DFT results

formula & symmetry & system & functional & result \\
\hline
Al1 Ga1 Ni2 Pd2 Pt2 & Pmmm & 1:1 superlattice & PBEsol+SOC & net spin moment 0.09 μB per atom \\
D022 NbAl3 & - & - & r2SCAN & average volume per atom 15.8 Å³/atom \\
Se2 Ti1 & R-3m & - & r2SCAN+rVV10 & density of states within about 0.4 eV of the Fermi energy 0.291 states/eV per atom \\
Ag2 Bi1 P1 Sr2 & P3m1 & - & PBEsol & average volume per atom 25.9 Å³/atom \\